clean (110) surface of tungsten, C atom (bonded to H, O and C, and to 2 W of the surface) of intact adsorbed butanal, 0.88 nm⁻² coverage; RPBE ΔSCF on r2SCAN+rVV10 geometries (remark: its lab check passed, but had no case like this); C 1s core-level binding energy relative to E<sub>F</sub> (calibrated against one experimental peak) 285.77 eV
2H-WSe2 (P63/mmc), vacancy of W next to interstitial H, 2H polytype, at the measured lattice, charge +1, atom: W with 6 Se at 2.49 to 2.56 Å, 3.2 Å from the defect; DFT-r2SCAN (remark: the ground state's spin is unsure); net Bader charge on W in the ground state 1.15 e
RhCl(CO)2 adsorbed on Al/Rh-terminated RhAl(110) precovered with 5.9 CH3 per nm², 1.01 nm² cell; optB88-vdW//rev-vdW-DF2 (remark: the same calculation in rev-vdW-DF2 missed its lab check on clean surfaces; it may split as it lands; an adsorbed state may be short-lived); change in E<sub>ads</sub> with respect to the pristine surface (positive = less strongly bound) 0.62 eV
reaction Ru(acac)2(CO)2* → Ru(acac)2(CO)* + CO* on Ru(0001) precovered with 5.7 CO per nm², 1.59 nm² cell, acac: acetylacetonate; optB88-vdW//rev-vdW-DF2 (remark: the same calculation in rev-vdW-DF2 missed its lab check on clean surfaces' barriers; any barrier to entering the layer is left out); TS energy vs. gas-phase reactant -2.37 eV
reactant complex of the gas-phase protolysis ScCp2Cl + N2H4 → Sc(NH2NH)Cp2 + HCl, calculated as a singlet; ωB97X-D3(BJ); entropy minus the summed entropies of the isolated reactants, all at 1 bar and 298 K -180.7 J/(mol K); sum of Hirshfeld charges on the atoms of the first reactant -0.21 e
a-In–Ga–Zn–O with cation ratio In:Ga:Zn = 1:4:1, O atom (bonded to 3 Ga; 3.78 Å from the defect) at an O vacancy holding one H (charge -1; as H on metal; the missing O was bonded to 1 In and 2 Ga; nearest metals Ga at 1.8 Å, Ga at 2.0 Å, In at 2.5 Å, Zn at 3.3 Å and Ga at 3.4 Å); LAK on r2SCAN geometries (remark: such values missed their lab check; a learned potential made the glass; it may ionize in a larger cell; metals trap two of the electrons, and in HSE06 such forms are almost never as stable as charge +1); nuclear quadrupole coupling constant C_Q of ¹⁷O 4.68 MHz
Si(111) covered with hydrogen except at the reacting site, gain peak (mostly the antisymmetric B-H stretch of BH3 bonded to Si) in the infrared difference spectrum (after less before, reacting groups only, field normal to the surface, 20 cm-1 line width) of the step B2H6(g) → BH3* + BH3(g) (at two neighbouring top atoms (bare Si and bare Si)), 1.2 nm² supercell; r2SCAN+rVV10 (remark: not checked against measurements; the product may have lower forms); IR band strength gained per cell, quoted for a single line with the same peak height 2.7 km/mol
[Ru(C<sub>2</sub>H<sub>4</sub>NO<sub>2</sub>)<sub>3</sub>](aq), octahedral, doublet, ligand bound by 3 amine N and 3 carboxyl O; ligand, in any protonation state: glycinate; ωB97M-V/SMD//B3LYP-D4 with no outer waters; Ru partial atomic charge (IAO) 1.22 e; mean intrinsic atomic orbital charge per glycinate ligand -0.41 e; net atomic charge of the most positive H from IAO population analysis 0.351 e; spin population ρ<sub>s</sub>(Ru) 0.92
baddeleyite-type hafnium oxide, vacancy on the O sublattice adjacent to a S-on-O substitution, first O site 3-coordinate by Hf, mean 2.08 Å, second O site 3-coordinate by Hf, mean 2.08 Å, spin-only moments 1 μB (charge +1) and 0 μB (charge 0), charge 0 in a higher-lying local minimum; DD-r2SCAN (remark: such values missed their lab check); reorganization energy in charge state +1, from the optimized geometry of charge state 0 0.96 eV; Huang-Rhys parameter for charge state +1, from the relaxed geometry of charge state 0 34; ħω_eff, charge state q = +1, along the +1/0 configuration coordinate 22 meV; reorganization energy in charge state 0, from the optimized geometry of charge state +1 0.88 eV; Huang-Rhys parameter for charge state 0, from the relaxed geometry of charge state +1 31; ħω_eff, charge state q = 0, along the +1/0 configuration coordinate 21 meV
O-terminated TiN(111) (1 ML of O on the sites of the next N layer, with H on one third of the O atoms), C atom (in CHF2; bonded to H and 2 F, and to O of the surface) of reacted CF2 (turned into CHF2 (with H from the slab, on O)), 1.08 nm⁻² coverage; RPBE ΔSCF on r2SCAN+rVV10 geometries (remark: not checked against measurements; an idealized termination; other products may be lower); XPS chemical shift of C 1s vs. C bonded to 2 F in CF<sub>2</sub>(g) (adsorbate-free surface work function added) -3.37 eV
a Ga dangling bond (backed by three N) with added Cl near the interface of Si3N4 on the polar faces of Al0.25Ga0.75N, 0.6 Å into the Al0.25Ga0.75N from interface 1, the metal face, (0001), of Al0.25Ga0.75N against Si3N4; DFT-HSE06 (remark: one site in one model; the passivant also bonds to other atoms; this method missed its lab check); isotropic HFCC (14N) of the atom with the largest spin population, charge state +1 29.7 MHz
gallium at the [1-10] tilt Σ11 (113) symmetric coincidence-site-lattice grain boundary in FCC Al, one segregated atom for every 0.93 nm² of boundary; DFT-r2SCAN (remark: not checked against measurements); energy change on moving the solute from a substitutional site in bulk Al to its most stable site on either fracture surface -0.46 eV
amorphous SiO2 with 4.1 OH per nm², band of the torsion of OH bonded to Si (one mode per cell) at the reacting site before the step O-H* + O-Ru(EtCp)* → (O)2Ru* + EtCpH (earlier: Ru(EtCp)(dmpd) binds at O-H and loses dmpd as Hdmpd; dmpd = 2,4-dimethylpentadienyl), 1.5 nm² cell; r2SCAN+rVV10 (remark: not checked against measurements; one small patch, and a learned potential made the glass); infrared band strength per cell for out-of-plane polarisation 0.5 km/mol
bulk InP (F-43m) in which B substitutes for 6.25% of the In (N_B = 1.2×10²¹ cm⁻³), ordered doping with neutral centers, lattice parameters constrained to undoped r2SCAN+rVV10 values, excluding spin-orbit coupling; LAK on r2SCAN geometries (remark: not checked against measurements); doping-induced valence band edge shift (aligned at the host cores) 0.007 eV; spectral weight P<sub>Km</sub>(k) of the valence band edge state 91 %; VBM weight on B 0.7 %; shift of the conduction band minimum on doping, referenced to the host atomic cores -0.275 eV; Bloch spectral weight of the CB edge 90 %; CBM weight on B 3.8 %
amorphous In-Zn-O with In:Zn = 1:1, O atom (bonded to 3 In and 1 Zn at 1.99 to 2.28 Å), sample 5, generated by quenching, no defect introduced; DFT-r2SCAN (remark: such values missed their lab check; a learned potential made the glass); nuclear quadrupole coupling constant C_Q of ¹⁷O -1.92 MHz; asymmetry η<sub>Q</sub> of the quadrupole coupling tensor 0.53
bixbyite dysprosium oxide, Rh-on-Dy substitution, Wyckoff site 8a, coordination number 6 with O ligands, mean distance 2.28 Å, each chemical potential equal to the energy per atom of the pure element; r2SCAN with HSE06 band edges (remark: the guest's 4f shell is frozen; not checked against measurements); ΔH<sub>f</sub> (E<sub>F</sub> = E<sub>VBM</sub> + E<sub>g</sub>/2) 8.21 eV; most stable charge state with the Fermi level at midgap 0.00 e